DFT results

Crystal & Space group & Functional & Result \\
\hline
Cs5TlI6 & C2/m & r2SCAN+rVV10 & normalized first moment of the occupied I 5p projected density of states about the VBM -0.71 eV \\
C$_{12}$H$_{18}$MoS$_6$ & P-1 & r2SCAN+rVV10 & normalized first moment of the occupied S 3p projected density of states about the VBM -2.91 eV \\
TlYSiS$_4$ & P2$_1$2$_1$2$_1$ & r2SCAN+rVV10 & normalized first moment of the occupied S 3p projected density of states about the VBM -1.93 eV \\
K$_3$Ba$_2$PaSe$_6$ & C2/m & r2SCAN+rVV10 & normalized first moment of the occupied Pa 5f projected density of states about the VBM -0.66 eV; 4p orbital population per Se atom (occupied states) 5.0; normalized first moment of the occupied Se 4p projected density of states about the VBM -1.06 eV \\
Rb$_2$NaBiCl$_6$ & P2$_1$/c & r2SCAN+rVV10 & normalized first moment of the occupied Cl 3p projected density of states about the VBM -1.42 eV \\
BaAuScSe$_2$S & Cmcm & r²SCAN & normalized first moment of the occupied Se 4p projected density of states about the VBM -2.75 eV; 3p orbital population per S atom (occupied states) 5.0; normalized first moment of the occupied S 3p projected density of states about the VBM -3.38 eV \\
TlCuMn$_2$Cl$_6$ & C2/c & r2SCAN+U+rVV10 & normalized first moment of the occupied Mn 3d projected density of states about the VBM -4.26 eV; 3p orbital population per Cl atom (occupied states) 5.6; normalized first moment of the occupied Cl 3p projected density of states about the VBM -3.91 eV \\
BiCuPtSe$_3$ & P2$_1$2$_1$2$_1$ & r²SCAN & normalized first moment of the occupied Pt 5d projected density of states about the VBM -3.33 eV; 4p orbital population per Se atom (occupied states) 4.5; normalized first moment of the occupied Se 4p projected density of states about the VBM -3.56 eV \\